Ni(111) substrate with a pseudomorphic V coating by rev-vdW-DF2 (remark: the same calculation in r2SCAN+rVV10 missed its lab check on wetting) => energy change per atom on transferring metal from its unstrained bulk to monolayer 1 (negative when it wets) 0.32 eV, differential formation energy per atom of monolayer 2 (reference: unstrained bulk metal) 0.14 eV, differential formation energy per atom of monolayer 3 (reference: unstrained bulk metal) 0.25 eV, areal energy cost of depositing the first monolayer from the bulk metal (negative if favorable) 0.98 J/m^2, energy per film atom to move the first monolayer from on top of the substrate to just below its top layer -0.58 eV